DFT results

Crystal; Symmetry; System; Theory; Remark; Result
Hf4CuGa; P4/mcc; (101) surface, 8.1 Å film; HSE06; doubtful: it includes the strain energy of another functional's geometry; surface energy γ 1.85 J m⁻²
Pt2Ni3CuAl6 intermetallic; #8; Ag-on-Pt substitution (next to 8 Al, 1 Cu, 4 Ni and 1 Pt), on 1 of 6 sublattice sites; optB88-vdW; doubtful: it includes the strain energy of another functional's geometry; energy of substitution 2.20 eV